First-principles data

At the HSE06+D3(BJ)//r2SCAN+rVV10 level, a single Mn adatom on single-layer WSe2 with its in-plane lattice constant expanded by 1.5% in both directions (remark: the same calculation in r2SCAN+rVV10 missed its lab check on metal adatoms) shows an Eb of the adatom relative to the free atom (negative = bound) of -0.471 eV.

According to RPBE, one adsorbed Mn atom on an Al(110) substrate (remark: the same calculation in r2SCAN+rVV10 missed its lab check on metal adatoms; the adatom is metastable, as it's lower once it enters or rearranges the surface) has an Eb of the adatom relative to the free atom (negative = bound) of -2.850 eV.

At the RPBE level, a single Co adatom on Cu(100) with 0.25 ML Pb substituted into the top layer (remark: the same calculation in r2SCAN+rVV10 missed its lab check on metal adatoms; the adatom is metastable, as it's lower once it enters or rearranges the surface; the added element's arrangement is assumed) shows an Eb of the adatom relative to the free atom (negative = bound) of -2.338 eV.

At the GGA-PBEsol level, Os_1 on clean InAs(110) (remark: the same calculation in r2SCAN+rVV10 missed its lab check on metal adatoms; the adatom is metastable, as it's lower once it enters or rearranges the surface) shows an Eb of the adatom relative to the free atom (negative = bound) of -4.467 eV.

According to GGA-PBEsol, a single Sn adatom on monolayer MoSe2 (remark: the same calculation in r2SCAN+rVV10 missed its lab check on metal adatoms) has an Eb of the adatom relative to the free atom (negative = bound) of -1.133 eV.

At the r2SCAN+rVV10 level, one adsorbed Au atom on an Zn(0001) substrate (remark: this method missed its lab check on metal adatoms) shows an Eb of the adatom relative to the free atom (negative = bound) of -2.839 eV.

According to GGA-PBEsol, an adsorbed Ni monomer on ML 1T-HfSe2 (remark: the same calculation in r2SCAN+rVV10 missed its lab check on metal adatoms) has an Eb of the adatom relative to the free atom (negative = bound) of -5.008 eV.

At the RPBE level, a single Ag adatom on Mo(110) under 1.5% of biaxial compression (remark: the same calculation in r2SCAN+rVV10 missed its lab check on metal adatoms) shows an Eb of the adatom relative to the free atom (negative = bound) of -2.259 eV.

At the RPBE level, Ru/Pt(111) (single adatom, 3% biaxial tensile strain) (remark: the same calculation in r2SCAN+rVV10 missed its lab check on metal adatoms; the program warned about an electronic state) shows an Eb of the adatom relative to the free atom (negative = bound) of -4.528 eV.

At the r2SCAN+rVV10 level, a single Bi atom adsorbed on the Cl-passivated Si(100)-2×1 surface with one Cl per dimer atom (remark: this method missed its lab check on metal adatoms; the adatom is metastable, as it's lower once it enters or rearranges the surface) shows an Eb of the adatom relative to the free atom (negative = bound) of -0.179 eV.

According to GGA-PBEsol, one adsorbed Pb atom on an Ta(110) substrate (remark: the same calculation in r2SCAN+rVV10 missed its lab check on metal adatoms) has an Eb of the adatom relative to the free atom (negative = bound) of -4.103 eV.

According to RPBE, one adsorbed S atom on an Rh(111) substrate (remark: not checked against measurements) has an Eb of the adatom relative to the free atom (negative = bound) of -4.999 eV.